DFT results

Calculations on self-trapped holes (a peroxide at charge +2) in amorphous InGaZnO4 (charge +2, as a peroxide ion, with O bonded to Zn at 2.06 Å, Zn at 2.18 Å, In at 2.20 Å, and O bonded to Zn at 2.01 Å, In at 2.23 Å) with DFT (r2SCAN) (remark: a learned potential made the glass; the holes would rather be in the valence band) yield an O–O bond length of 1.490 Å, a wavenumber of the highest harmonic normal mode of the defect in a frozen host of 853 1/cm and a mean Bader charge on those oxygen atoms of -0.70 e.